PBEsol predicts that orthorhombic ordered Sr0.5Ca0.5PdO3 [Amm2] (-1.6% uniaxial strain parallel to [010]) has a hole mass (harmonic mean over directions) of 2.139 m_e, an energy relative to the unstrained cell of 2.595 meV/atom and a uniaxial stress, positive in tension of -4.380 GPa.